Simulation summary

compound & functional & remark & shortest distance to an Si atom at the transition state of the lowest-barrier hop [Å] & perpendicular height at the transition state for the most favourable hop, referenced to the clean surface's highest atom [Å] \\
\hline
adsorbed Co monomer on Si(100)-(2×1) with one H at each end of every surface dimer & r²SCAN+rVV10 & the saddle lies beneath the surface & 2.19 & -2.34 \\